Simulation summary

Q: What does optB88-vdW//rev-vdW-DF2 give for the reaction CH3CCHC* → CH3C* + CHC* on Ni/Si-terminated NiSi(111) (remark: not checked against measurements)?
A: The reaction energy relative to isolated adsorbed species, without coadsorbate interactions is 0.80 eV.

Task: estimate the HISS result for oxygen interstitial (O_i) in amorphous In-Zn oxide with In:Zn = 1:1 (at a site where it rests at charge 0 as a peroxide ion, with O bonded to Zn at 1.98 Å, Zn at 2.10 Å, In at 2.62 Å, and O bonded to Zn at 2.03 Å, In at 2.11 Å, Fermi level at the conduction band minimum, against ½O2) (remark: a learned potential made the glass; not checked against measurements, and a related check on crystals missed; a single hole may be bound too weakly; one site in one model).
Answer: charged-state formation energy (q = -1) 0.60 eV

Q: What does r2SCAN ΔSCF on r2SCAN+rVV10 geometries give for a C atom (bonded to 3 H and Ga; C-Ga 1.98 Å) of intact adsorbed GaMe3 on pristine α-Al₂O₃(0001) (areal coverage of 0.73 per square nanometer) (remark: not checked against measurements; at best metastable, as a reacted form is lower)?
A: The shift in carbon 1s binding energy from that of carbon bonded to 3 H and Ga in trimethylgallium vapour is -0.45 eV, the initial-state part of the C 1s shift (relative to C bonded to 3 H and Ga in gaseous GaMe3) is 0.66 eV and the final-state (screening) part of the C 1s shift (relative to C bonded to 3 H and Ga in gaseous GaMe3) is -1.11 eV.

Task: estimate the r²SCAN result for a Ga atom (bonded to 4 O; 3.17 Å from the defect) at interstitial H (charge -1; as H on metal; nearest metals In at 1.8 Å, Ga at 2.3 Å, Ga at 2.9 Å, In at 3.0 Å and Ga at 3.2 Å) in a-In-Ga-O (cation ratio In:Ga = 1:1) (remark: not checked against measurements; a learned potential made the glass; usually not the lowest form at this charge; without the cell's charged background, about 0.2 eV higher per unit of positive charge; with the core hole its sign may differ).
Answer: initial-state Ga 1s binding energy relative to the average for gallium in the defect-free film -0.35 eV and change in the atom's initial-state Ga 1s binding energy on introducing the defect -0.11 eV

Q: What does PBEsol ΔSCF on HSE06 geometries give for the mean line of the regular O atoms inside the amorphous SiO2 on the channel's upper face in a stack of HfO2/SiO2 on Si(001) (model 2) (remark: one small model of the interface)?
A: The O 1s core-level binding energy referenced to the Si VBM, calibrated against one measured line is 532.67 eV.

Q: What does r2SCAN+rVV10 give for Co lattice-matched in-plane to an Al(110) substrate (1 ML coverage) (remark: includes a change of the substrate itself; a form with a torn or sheared substrate is lower)?
A: The electron work function is 4.85 eV, the minimum first-layer–substrate Al distance is 2.27 Å, the magnitude of the Hirshfeld spin moment per top-layer atom is 0.85 μ_B and the top-layer εd relative to EF is -1.10 eV.

Q: What does r2SCAN-D4//ωB97X-D3(BJ) give for the gas-phase dissociative electron attachment e⁻ + GeCl4 → GeCl3⁻ + Cl (remark: not checked against measurements)?
A: The 0 K thermochemical limit for the reaction is -0.03 eV.

Q: What does r2SCAN+rVV10 give for the reaction Hf(NMe2)4 → C8H23HfN4* + H* (by C-H scission; Hf(NMe2)4 = tetrakis(dimethylamido)hafnium) at a full inhibitor layer of benzotriazole (bound by benzotriazole → C6H5N3*; 2.0 per nm²) on W(110) (clean surface) (1.48 nm² supercell)?
A: The TS bond length of the reacting C–H pair is 1.74 Å, the TS bond length of the reacting H–W pair is 1.95 Å and the TS bond length of the reacting C–W pair is 3.34 Å.